Simulation summary

Crystal	Symmetry	Case	Theory	Remark	Surface energy [J/m²]
Ge3SeTe2(11-20)	P3m1, trigonal	4.1 Å thin film	BEEF-vdW	doubtful: it includes the strain energy of another functional's geometry	0.22
Ti3SiC(001)	Pnma, orthorhombic	17.6 Å thin film	HSE	doubtful: it includes the strain energy of another functional's geometry	2.56
scandium indium nitride (Sc2InN3)	C2/c, monoclinic	(010) face, 14.4 Å thin film	CHGNet 0.3.0 (machine-learned potential)	-	0.94
AgBiSF2(100)	Cmcm, orthorhombic	7.6 Å thin film	HSE03	doubtful: it includes the strain energy of another functional's geometry	0.17
intermetallic Mg2Ga(0001)	P6_3/mmc, hexagonal	21.6 Å thin film	HSE	doubtful: it includes the strain energy of another functional's geometry	0.57
lanthanum gold germanide (LaAuGe)	P-6m2, hexagonal	(11-20) face, 6.6 Å thin film	r2SCAN+SOC	doubtful: it includes the strain energy of another functional's geometry	1.20
Ag4Al3	I4/mmm	(001) surface, 13.9 Å film	LDA (VWN)	doubtful: it includes the strain energy of another functional's geometry	1.40
lithium peroxide(001)	Pnma, orthorhombic	9.2 Å thin film	GGA-PBEsol	-	0.96
Sc6Se5	C2/m	(010) surface, 11.3 Å film	GGA-PBEsol	-	0.96
thallium manganese tin telluride (Tl2MnSnTe4)	I-42m, tetragonal	(100) face, 4.2 Å thin film	HISS	not the ground state; doubtful: it includes the strain energy of another functional's geometry	0.18
intermetallic La2PdCu(010)	Amm2, orthorhombic	7.9 Å thin film	PET-OMat-S (machine-learned potential)	-	0.85
PtNi3Al6	P3m1	(11-20) surface, 6.1 Å film	GGA-PBEsol	-	1.79